Simulation summary

* amorphous In-Ga oxide (In:Ga = 2:1), O atom (bonded to 2 In and 1 Ga; 2.57 Å from the defect) at an O vacancy holding one H (charge +1; as H on metal; the missing O was bonded to 4 In; nearest metals In at 2.1 Å, In at 2.1 Å, In at 2.4 Å, In at 2.5 Å and Ga at 3.4 Å): HSE06 on r²SCAN geometries (remark: such values missed their lab check; a learned potential made the glass) nuclear quadrupole coupling constant C_Q of ¹⁷O 4.16 MHz
* Al on a Si site at the Si-terminated CoSi2(111)/bcc Ta(110) coincidence interface, substituting on the most compressed Si site, one solute atom per 1.22 nm², matched at 5:8 surface cells, rotated by 24.7°, Ta strained by 0.5% and -1.5%: r2SCAN (remark: not checked against measurements; an idealized interface, with no sites tried inside the Ta) impurity segregation energy with respect to a substitutional lattice site in bulk CoSi2 (negative if bound) -0.04 eV
* Ir (Fm-3m), randomly placed Hf atoms on Ir sites, 12.0 per 100 lattice sites: r²SCAN on PBEsol geometries g(E_F), electronic density of states per atom at the Fermi level 0.77 states/(eV atom)
* amorphous La2Si2O7, reaction La-O + H2 → La-H + H-O of one molecule with one La-O bond, mean over 3 typical bonds: r²SCAN on r²SCAN+rVV10 geometries (remark: the same calculation in r2SCAN+rVV10 missed its lab check on reaction energies; a learned potential made the glass; the search is unsure in glasses with a metal; many such bonds gave no path; at some sites the attacked bond doesn't fully break) overall reaction energy from the free gas molecule and guest-free glass to the product (negative if downhill) 1.74 eV
* homogeneous gas-phase step Cu(Me-amd) + H ⟶ Cu(CH3NC(CH3)NCH2) + H2, with Me-amd = N,N'-dimethylacetamidinate, Me-amd: N,N'-dimethylacetamidinate: transition-state theory with Eckart tunneling on ωB97M-V//ωB97X-D3(BJ) (remark: not checked against measurements; in ωB97M-V at 300 °C it's limited by collisions, so only an upper bound; overstated, as the saddle lies below the reactants) log10 of the fraction of collisions leading to reaction at 100 °C (high-pressure limit) 0.0, log10 of the fraction of collisions leading to reaction at 200 °C (high-pressure limit) 0.0, log10 of the fraction of collisions leading to reaction at 300 °C (high-pressure limit) 0.0, log10 of the fraction of collisions leading to reaction at 400 °C (high-pressure limit) 0.0
* non-crystalline In–Ga–Zn oxide with [In]:[Ga]:[Zn] = 2:3:1, O atom (bonded to 1 In and 2 Ga at 1.80 to 2.19 Å), defect-free, quenched sample 4: HSE06 on r²SCAN geometries (remark: such values missed their lab check; a learned potential made the glass) nuclear quadrupole coupling constant C_Q of ¹⁷O 5.79 MHz
* non-crystalline In–Ga–Zn oxide with [In]:[Ga]:[Zn] = 4:2:3, O atom (bonded to 2 In and 1 Ga; 3.45 Å from the defect) at an O vacancy with one H 2.8 Å away (charge -1; as H on metal; the missing O was bonded to 3 In; the metals nearest to the vacant site are In at 1.9 Å, In at 2.0 Å, In at 2.5 Å, In at 3.1 Å and In at 3.2 Å): HSE06 on r²SCAN geometries (remark: such values missed their lab check; a learned potential made the glass; metals trap two of the electrons, and in HSE06 such forms are almost never as stable as charge +1) nuclear quadrupole coupling constant C_Q of ¹⁷O 5.41 MHz
* non-crystalline In–Ga–Zn oxide with [In]:[Ga]:[Zn] = 1:1:2, Zn atom (bonded to 4 O at 1.86 to 2.09 Å), defect-free, quenched sample 7: HSE06 on r²SCAN geometries (remark: such values missed their lab check; a learned potential made the glass) nuclear quadrupole coupling constant C_Q of ⁶⁷Zn -31.0 MHz
* one added water molecule (whole or as two hydroxyls) in amorphous Ga-Zn oxide (Ga:Zn = 5:1), mean over sites beside voids, Fermi level at the conduction band minimum, against water vapour: DD-PBE0 (remark: a learned potential made the glass; not checked against measurements, and a related check on crystals missed; without dispersion) E_f for the hydroxyl-pair configuration, charge 0 -0.34 eV, ΔH_f, charge 0, as an intact molecule -0.33 eV
* Hf (hafnium metal) (#194), interstitial fluorine (F_i), under 1 bar of F2, if no compound forms: r²SCAN+rVV10 on rescaled r²SCAN geometries (remark: not checked against measurements; beyond the dilute limit, so only a formal value) common logarithm of the equilibrium F-to-host atom ratio in solid solution at 100 °C 50.0, common logarithm of the equilibrium F-to-host atom ratio in solid solution at 400 °C 25.9, common logarithm of the equilibrium F-to-host atom ratio in solid solution at 800 °C 14.8
* surface reaction SiHCl3* → SiHCl2* + Cl* on the (110) face of CsCl-type RuSi with mixed Ru–Si termination and 6.2 preadsorbed CO per nm², 0.97 nm² cell: harmonic transition-state theory on RPBE//rev-vdW-DF2 (remark: DFT didn't follow the whole path) log10 of the reactive sticking probability at 300 °C, assuming no blocking by the layer -27.7
* rutile tin(IV) oxide, niobium–zinc complex (Nb_Sn–Zn_Sn), charge 0, spin 1/2, about Cs symmetry, nucleus: Sn with 6 O at 2.05 to 2.07 Å, 4.8 Å from the atom with the most spin, mean of 2 alike: PBEsol on HSE06 geometries (remark: the isotropic part lacks core polarization) Fermi contact term of the ¹¹⁹Sn hyperfine interaction 23.3 MHz, anisotropic ¹¹⁹Sn hyperfine coupling constant b (A∥ = a + 2b) -0.24 MHz
* free-standing (111) slab of nonpolar orthorhombic (Pbcn) HfO2 with 5 cation layers, indexed on a 4.9 × 5.7 × 5.2 Å cell, with 2 H2O taken up on each face per 48 Å² cell: LDA on r²SCAN+rVV10 geometries (remark: the same calculation in r2SCAN+rVV10 missed its lab check; it may have no barrier to the lower form; only metastable) surface energy (mean of both faces, relative to the crystal and free H2O at 0 K) 0.1 J/m2
* gas-phase dissociation ZrCl3(hmds) → ZrCl2(hmds) + Cl, hmds: bis(trimethylsilyl)amido: ωB97M-V//ωB97X-D3(BJ) (remark: not checked against measurements) BDE at 0 K 4.97 eV
* the product complex of the gas-phase protolysis Hf(CH3O)4 + HBr → Hf(CH3O)3Br + CH3OH, singlet: PBE0-D3(BJ)//ωB97X-D3(BJ) (remark: not checked against measurements) enthalpy relative to the separated reactants at 298 K -97.8 kJ mol⁻¹
* aluminum segregated at the Ir(111)∥Ti(0001) coincidence interface, one solute atom per 1.02 nm², matched at 16:13 surface cells, rotated by 13.9°, Ti strained by 2.7% and 2.7%: RPBE (remark: the same calculation in r2SCAN missed its lab check; an idealized interface, with no sites tried inside the Ti; the interface's composition is only metastable; a lower structure may exist; the conductor would break within itself first) Rice-Wang change in work of separation per solute atom, solute on the Ir fracture surface (negative if embrittling) -0.39 eV
* zircon (ZrSiO4), nitrogen–yttrium complex (N_O–Y_Zr), in its lowest form at each charge: r2SCAN (remark: the pair may not be bound; the supercell may bias an open shell's anisotropy; not checked against measurements) lowest eigenvalue of the elastic dipole tensor in charge state -1, with the Fermi level at the VBM (positive for lattice expansion) 12.9 eV, median eigenvalue of P_ij for q = -1 and E_F = E_v (positive = lattice expansion) 15.4 eV, largest principal value of the elastic dipole tensor in charge state -1 with the Fermi level at the VBM (positive for lattice expansion) 18.2 eV
* reaction Rh(MeCp)(chd)(g) + 12 O2(g) → Rh(s) + 12 CO2(g) + 15/2 H2(g), chd: 1,3-cyclohexadiene: RPBE//rev-vdW-DF2 (remark: this method missed its lab check, putting depositions too far uphill) electronic energy change of the reaction, ΔE -47.02 eV, Gibbs reaction energy at 200 °C, all gases at 1 bar each -51.50 eV, Gibbs reaction energy at 300 °C, all gases at 1 bar each -52.22 eV, Gibbs reaction energy at 400 °C, all gases at 1 bar each -52.97 eV
* reaction SiH4* + Cl* → SiH3* + HCl* on Ni-terminated δ-Ni2Si(100) (axes b < a < c) precovered with 5.7 Cl per nm², 1.05 nm² cell: optB88-vdW//rev-vdW-DF2 (remark: not checked against measurements; an adsorbed state may be short-lived) surface reaction energy ΔE, each adsorbate in its own cell 0.31 eV
* ordered Ga0.25Al0.75P (#215), cerium replacing gallium (Ce_Ga), an ordered alloy: r²SCAN with HSE06 band edges (remark: not checked against measurements) maximum stable charge state, q_max 1 e, minimum stable charge q_min 0.00 e
* hydroxylated α-cristobalite SiO2(101) (single silanols, 4.9 OH/nm²), reaction O-SiHCl2* + H2 → O-SiH2Cl* + HCl (co-reactant's ligand exchange; following O-H* + SiHCl3 → O-SiHCl2* + HCl; the grafted Si is bonded to one O of the surface), 1.63 nm² cell: HSE06-D3(BJ)//r²SCAN+rVV10 (remark: not checked against measurements) reactant E_ad (negative for exothermic adsorption) -0.08 eV, overall reaction energy ΔE (isolated reactants → isolated products) 0.98 eV, E(separated products) − E(separated reactants) at the best site found 0.90 eV, E(adsorbed products before desorption) − E(separated reactants) 0.77 eV, energy cost of releasing the product molecule from the surface into the gas phase 0.21 eV
* Mo(110) bearing 0.5 ML O at threefold hollow sites in a (2×1) arrangement, band of the C-H stretch of CH3 bonded to N (the higher in wavenumber of 2 such; one mode per cell) at the reacting site after the step SiMe3(NMe2) → SiMe3* + NMe2*, 1.1 nm² cell: PBEsol (remark: not checked against measurements; the product may have lower forms) per-cell infrared absorption intensity for light polarized normal to the surface 9.4 km/mol
* gaseous butanethiol (BuSH), C atom (bonded to 3 H and C), isolated molecule: all-electron r²SCAN ΔSCF on r²SCAN+rVV10 geometries E_B(C 1s) − E_B(C 1s of C bonded to 4 H in gas-phase CH4) -0.20 eV
* argutite (germanium(IV) oxide), molybdenum replacing germanium (Mo_Ge), charge +1, spin 1/2, about D2h symmetry, nucleus: O with 2 Ge at 1.89 to 1.94 Å and 1 Mo at 1.94 Å, 1.94 Å from the atom with the most spin, mean of 4 alike: HSE06 isotropic hyperfine interaction with the oxygen-17 nucleus 5.09 MHz, ¹⁷O anisotropic HFCC A_aniso (A∥ = A_iso + 2A_aniso) -3.47 MHz, oxygen-17 quadrupole coupling constant (QCC) 3.78 MHz, quadrupolar asymmetry parameter η_Q 0.89, integrated spin magnetization in the atom's Voronoi volume 0.023 electrons, local s-channel spin population (PAW-sphere projection) -0.001 electrons